First-principles data

Formula  System  Theory  Remark  Electron barrier height for polarization directed away from the interface [eV]  n-type Schottky barrier with polarisation pointing towards the interface [eV]  p-type Schottky barrier with polarisation pointing away from the interface [eV]  Hole barrier Φ$_{h}$ at the interface with positive bound polarization charge [eV]
ferroelectric Pca2_1 Hf$_{0.5}$Zr$_{0.5}$O$_{2}$(111) film sandwiched between Ru(0001) electrodes under short-circuit conditions  6 cation planes thick, ordered alloy, hcp Ru strained to fit the film, abrupt single-domain model, polarization relative to cubic fluorite, Pt replacing the metal in the top electrode's first plane, P pointing toward the top interface  RPBE on r2SCAN+rVV10 geometries  the same calculation in HSE06 missed its lab check  1.64  1.88  2.50  2.25
WN(0001)/w-Al$_{0.86}$B$_{0.14}$N(0001)/WN(0001) junction in short circuit with N termination of both electrodes  abrupt-interface single-domain slab with 8 cation planes, minority cations forming ordered zigzag chains, film lattice imposed in plane on NiAs-type WN  TASK on r2SCAN+rVV10 geometries  the same calculation in HSE06 missed its lab check; the electrode is strained by up to 5.5%; an electrode reconstructed  5.19  5.79  0.98  0.38
shorted FeCAP made of (001)-oriented Pca21 Hf$_{0.5}$Zr$_{0.5}$O$_{2}$ and (111)-oriented, tantalum-terminated TaN electrodes  8 cation planes thick, ordered alloy, rock-salt TaN strained to fit the film, abrupt single-domain model, polarization counted from cubic fluorite, with 1 O added for each outermost cation at its top interface, polarized toward the top interface  HSE06 band edges on the r2SCAN+rVV10 line-up  this method missed its lab check; an electrode reconstructed  1.44  1.12  4.34  4.66
shorted capacitor of polar (Pca21) Hf0.5Zr0.5O2 (001) on Ti-ended TiN(111) and under Mo(110)  8 cation planes thick, ordered alloy, rock-salt TiN and bcc Mo strained to fit the film, abrupt single-domain model, polarization counted from cubic fluorite, polarized toward the top interface  TASK on r2SCAN+rVV10 geometries  the same calculation in HSE06 missed its lab check  1.27  1.94  4.08  3.41